Computed values

According to r2SCAN ΔSCF on r2SCAN+rVV10 geometries, a C atom (in C6H17N3Sn; bonded to 2 H and N) of the adsorbed product of the step O-Sn(NMe2)3* + H → O-Sn(NMe2)2(NMeCH2)* + H2 (earlier: Sn(NMe2)4 binds at O-H and loses NMe2 as HNMe2) on α-cristobalite SiO2(101) surface with 4.9 single silanol groups per nm² (surface coverage 0.61 nm⁻²) (remark: not checked against measurements; the product may have lower forms; about the mean of a spin-split line) has a C 1s core-level shift (CLS) referenced to C with 3 H and one N as bonded neighbors in the isolated Sn(NMe2)4 molecule of -0.54 eV, an initial-state shift ΔE_init(C 1s) relative to C bonded to 3 H and N in a free Sn(NMe2)4 molecule of 0.62 eV and a final-state (screening) part of the C 1s shift (relative to C bonded to 3 H and N in gaseous Sn(NMe2)4) of -1.16 eV.